Simulation summary

[ωB97M-V/SMD//B3LYP-D4] the second transition state in the aqueous oxidation of the Si-H bond of Si(OSiH3)(SiH3)2-H (a cluster model of silicon's native oxide) by H2O2 with NH3, 3 further explicit waters, etchant at 1 mol/L, its parts already together, multistep oxidation; at this point: H-O forms, Si-H breaks, O-O breaks and H transfer (remark: probably too high, as this functional overestimates saddles with a long O-O bond): Wiberg index of the scissile Si–H bond to the leaving group = 0.52, IAO net charge q(Si) of the central atom = 0.87 e, intrinsic atomic orbital (IAO) charge of the departing hydrogen = -0.16 e
[HSE06-D3(BJ) on r2SCAN+rVV10 geometries] one F atom on a free-standing h-BN sheet, one layer thick, with a 21.8° tilt boundary of pentagonal and heptagonal rings containing N–N bonds, relaxed defect has inequivalent sides, one taken as the top (remark: barely checked against measurements): atomic binding energy at the strongest binding site (free-atom reference, exothermic positive) = 2.91 eV, relative energy at the most stable site, ½ F2 reference = -2.16 eV, deepest-site energy referenced to an adatom on the defect-free sheet = -1.83 eV
[r2SCAN+rVV10] 2-atom Ir cluster on bare C54-TiSi2(001), best structure found, including reacted configurations (remark: this method missed its lab check; may include a change of the surface itself; it reacts with the surface, and a lower structure may well be missing; the thin slab distorts; the surface is metastable, as it has a lower form): energy gain per atom on clustering of isolated adatoms (positive if clustering is favorable) = -0.29 eV
[DFT (PBEsol)] (101)-oriented alpha-cristobalite SiO2 with 4.9 Q3 Si-OH surface sites per nm², band of the O-H stretch of weakly hydrogen-bonded OH bonded to Al and Si (one mode per cell) at the reacting site before the step Al-O-H* + Hf(NMe2)4 → Al-O-Hf(NMe2)3* + HNMe2 (earlier: AlMe3 monomer binds at O-H and loses Me as CH4, then H2O replaces the grafted group's Me with OH, releasing CH4 (twice)), cell covering 1.6 square nanometres (remark: such values missed their lab check in r2SCAN+rVV10): harmonic frequency ω = 3304 1/cm
[HSE06 hybrid DFT] monoclinic ZrO2, Sr_Zr–Cl_O complex, charge -2, spin 1/2, on the O site with 3 Zr at a mean 2.09 Å, about C1 symmetry, nucleus: O with 4 Zr at 2.11 to 2.40 Å, 2.14 Å from the atom with the most spin: isotropic hyperfine interaction with the oxygen-17 nucleus = 2.55 MHz, axial component of the ¹⁷O hyperfine tensor, (A∥ − A_iso)/2 = -5.84 MHz, quadrupolar coupling constant χ of oxygen-17 = 0.64 MHz, asymmetry parameter η = 0.67, Voronoi spin population of the atom = 0.066 electrons, integrated p spin density inside the atomic PAW sphere = 0.009 electrons
[rev-vdW-DF2] Te_S point defect in 1L Janus WSSe (2H), free-standing (remark: not checked against measurements): neutral formation energy referenced to solid Te and α-S = 1.18 eV
[r2SCAN+rVV10] hydrogen-free a-SiOC containing 9 at.% carbon (Si42C10O64 cell), reaction Si-C + CH3OH → Si-OCH3 + H-C of one molecule with one Si-C bond, Si–C 1.93 Å, one bond taken as typical, target Si linked to 2 O and 2 C, outgoing C linked to 4 Si at 109°/113°/117° to the bond (remark: the glass is a bond-switching model; other bonds change too): zero-point vibrational energy correction for the pre-reactive complex with respect to the separated molecule and glass = 0.11 eV, zero-point contribution to the energy of reaction (referenced to the isolated molecule and pristine glass) = 0.12 eV
[r2SCAN with HSE06 band edges] ordered Ga0.875Al0.125As (space group F-43m), Ta_Al, alloy with ordered site occupancies, growth conditions best suited to forming the defect, μ_Ta − μ_Ta(elemental) = -0.51 eV, μ_Al − μ_Al(elemental) = -0.49 eV (remark: the defect may not keep this charge in a larger cell; not checked against measurements): formation energy in the -1 charge state with the Fermi level at the valence band maximum = 4.53 eV
[ωB97X-D3(BJ)] first-order saddle point on the gas-phase ligand-exchange pathway from TiHI3 + SiH4 to TiH2I2 + SiH3I, singlet PES: imag. freq. (abs. value) = 232 1/cm, Ti–Si bond length (additional bond between the reactants) = 2.57 Å, order of the additional titanium-silicon bond between the two reacting species from Mayer analysis = 0.49, Ti–H bond length (additional bond between the reactants) = 2.01 Å, order of the additional titanium-hydrogen bond between the two reacting species from Mayer analysis = 0.23, overall charge on the first reactant's atoms by Hirshfeld (stockholder) partitioning = -0.08 e
[HSE06-D3(BJ)//r2SCAN+rVV10] hydroxylated β-Ga2O3(010), with 5.8 terminal OH and 5.8 bridging OH per nm², reaction O-H* + Ta(NMe2)5 → O-Ta(NMe2)4* + HNMe2 (first ligand exchange), 1.37 nm² cell (remark: r2SCAN+rVV10 missed its lab check on barriers; other bonds change too; the path ends above the lowest product, and the step's own rise may be far lower): effective energy barrier including the desorption step (largest climb from any state to any later state) = 0.46 eV
[DFT (PBEsol)] single Pt adatom on monolayer MoS2 under 1.5% of biaxial tension (remark: the same calculation in r2SCAN+rVV10 missed its lab check on metal adatoms): Ead, free-atom reference (negative for exothermic adsorption) = -3.715 eV
[r2SCAN meta-GGA] initially adsorbate-free Mo(100) slab with S added at an areal density of 7.6 nm⁻², recoil ejection of S from the surface, topmost S, bonded to 5 Mo atoms of the slab, initial velocity along the outward normal, 0.79 nm² supercell, T = 0 K (remark: this method missed its lab check on differences between elements' cohesive energies): rigid dissociation energy for loss of neutral S (no atoms relaxed) = 5.53 eV